First-principles data

compound & space group & case & functional & remark & result \\
\hline
AbC BaC structure of the antiparallel (AP) bilayer with HfSe2 above ZrSe2 & - & sites lettered from the bottom, anions in capitals, strained to a common lattice & rev-vdW-DF2 with spin-orbit coupling & not checked against measurements; rough, as the gap is nearly or fully closed & VBM at Γ relative to the vacuum level above -5.511 eV; contribution of layer 1 from the bottom to the valence band maximum 22 %; contribution of layer 2 from the bottom to the valence band maximum 78 %; CB edge position (M point) vs. top vacuum level -5.403 eV; layer 1 contribution to the CBM (layers counted from the bottom) 98 %; layer 2 contribution to the CBM (layers counted from the bottom) 2 % \\
amorphous-phase InGaZnO4 & - & O atom (bonded to 2 In and 1 Ga; 3.23 Å from the defect) at an O vacancy holding two H (charge +2; as one H on metal and a hydroxyl; the missing O was bonded to 2 In and 1 Zn; nearest metals In at 2.0 Å, In at 2.3 Å, Zn at 2.7 Å, Ga at 3.4 Å and Ga at 3.6 Å) & LAK on r²SCAN geometries & such values missed their lab check; a learned potential made the glass; the structure isn't a minimum in HSE06 & ¹⁷O quadrupolar coupling constant C_Q 3.48 MHz \\
3C-GaP & - & Cu_{Ga} center, charge -2 & DFT-HSE06 & - & Cu self-force constant (same in all directions) 6.4 eV/Å² \\
AlCpI adsorbed on Al-terminated Al3Ta(110) & - & - & rev-vdW-DF2 & - & smallest bond length between Al of the adsorbate and Ta of the surface 2.62 Å; shortest Al_ads–Al_surf distance 2.89 Å; smallest bond length between I of the adsorbate and Al of the surface 2.85 Å; longest Al-C bond length in the adsorbate 2.47 Å; largest C-C bond length inside the adsorbate 1.45 Å; d_Al–I of the adsorbed species 2.77 Å \\
reaction CN* → C* + N* on Ni/Si-terminated NiSi(010) (axes b < a < c) & - & - & rev-vdW-DF2 & - & C-N bond length in the transition state (breaking bond) 1.95 Å; imaginary frequency of the transition state (magnitude, rigid slab) 357 cm^-1; transition-state net Bader charge of the adsorbate -2.95 e; ZPE difference between transition state and initial state -0.07 eV \\
free-standing (100) slab of tetragonal (P42/nmc) Hf0.5Zr0.5O2 with 8 cation layers & - & indexed on a 3.6 × 3.6 × 5.2 Å cell, Hf and Zr in alternate planes, 2×1 cell, bare & r²SCAN on r²SCAN+rVV10 geometries & not checked against measurements; it may have no barrier to the lower form; only metastable & surface energy (mean of both faces) 1.69 J m-2; ΔE vs. bulk monoclinic (P21/c) 602.3 meV per cation; vacuum-level difference ΔE_vac between the two sides (absolute value) 1.51 eV \\
amorphous SiO2 with 4.1 OH per nm² & - & reaction O-H* + Si3H8 → O-SiH(SiH3)2* + H2, 1.45 nm² cell & optB88-vdW//r²SCAN+rVV10 & not checked against measurements; one patch of a glass that a learned potential made; the slab has a lower form & ΔE, separated reactants → adsorbed products -1.30 eV; reaction energy from the separated reactants to the separated products -1.23 eV; desorption energy of the gaseous by-product 0.07 eV \\
Al7BN8 & No. 8 & Mg_{Al} center, an ordered alloy, on the 4b site with 4 N neighbours at a mean 1.90 Å & DFT-r2SCAN & - & QTAIM charge of the Mg atom with the defect in the +2 charge state 1.69 e; QTAIM charge of the Mg atom with the defect in the -1 charge state 1.69 e \\
Ru & No. 194 & open [1-100] step on the (0001) surface, unreconstructed, one layer high, from the vicinal (1 1 -2 11) surface with terraces 7.4 Å wide, mean of two alternating steps & DFT-PBEsol & the same calculation in r2SCAN+rVV10 missed its lab check & step energy per repeat unit along the edge 1225 meV; step line energy 263.2 meV/Å \\
bare Cu(111) & - & reaction C2H5* → C2H4 + H* at a full inhibitor layer of iodoethane (bound by EtI → C2H5* + I*; 2.7 per nm²), 1.48 nm² cell & optB88-vdW//r²SCAN+rVV10 & r2SCAN+rVV10 missed its lab check on layers' densities and losses & barrier height 0.82 eV; reaction energy with products adsorbed 0.37 eV; overall reaction energy to the desorbed, non-interacting products 0.74 eV; desorption energy of the gaseous by-product 0.37 eV \\
the gas-phase reaction [Hf(NEtMe)4]2 → 2 Hf(NEtMe)4 & - & - & ωB97M-V//PBE0-D3(BJ) & not checked against measurements & Δ_dissH(298 K) 65.0 kJ/mol; ΔG_rxn at 298 K and 1 bar -23 kJ/mol; ΔG_rxn at 500 K and 1 bar -78 kJ/mol; ΔG_rxn at 700 K and 1 bar -131 kJ/mol \\
surface reaction CH3C(O)CHCCHCH* + O* ⟶ CH3C(O)CHCCHC* + OH* on the Ir(111) slab & - & - & harmonic transition-state theory on r²SCAN+rVV10//rev-vdW-DF2 & the same calculation in rev-vdW-DF2 missed its lab check on barriers & base-10 logarithm of the per-site forward rate constant in s⁻¹ at 200 °C and unit coverages 0.0; base-10 logarithm of the per-site forward rate constant in s⁻¹ at 300 °C and unit coverages 2.3; base-10 logarithm of the per-site forward rate constant in s⁻¹ at 400 °C and unit coverages 3.9; log10 of the reverse rate constant in s⁻¹ at 300 °C, per site at unit coverages 4.7 \\
GaP cluster model Ga(OH)2(H2O)-PH2 at the first transition state of its NH3-facilitated Ga–P hydrolysis in water & - & 3 further explicit waters, etchant at 1 mol/L, hydrolysis; at this point: H transfer & B3LYP-D4/C-PCM & - & interatomic distance r(Ga-P) for the bond to the departing group 2.377 Å; modulus of the imaginary frequency ωi 548 cm^-1 \\
gaseous Se(NMe2)2 & - & name: bis(dimethylamido)selenium & binary-encounter-Bethe (BEB) theory on Hartree-Fock orbitals with an ωB97M-V threshold & not checked against measurements & total electron-impact ionization cross section at 70 eV 19.4 Å²; total electron-impact ionization cross section at 100 eV 18.8 Å²; total electron-impact ionization cross section at 200 eV 14.8 Å²; total electron-impact ionization cross section at 500 eV 8.62 Å²; total electron-impact ionization cross section at 1000 eV 5.21 Å² \\
wurtzite AlN & P63mc & C on N's site, net spin 1 μB at charge +4 and 0 μB at charge +3 & DD-r²SCAN & it has rearranged away from the named sites; one charge is never the lowest (negative U); a lower electronic state was found; an unsure charge correction & ΔQ (+4/+3) 2.62 amu^½ Å; max. atomic displacement, +4/+3 0.38 Å \\
oxygen vacancy defect in an amorphous Al2O3 capacitor with top and bottom W(110) electrodes & - & 3.7 Å from the electrode's outer plane at interface 1, in the amorphous Al2O3, at a site bonded to 3 Al, 8.8×10¹³ per cm² & DFT-r2SCAN & one site in one model; unstable Bader basins & number of electrons transferred from the defect to the electrode (Bader) 0.08 \\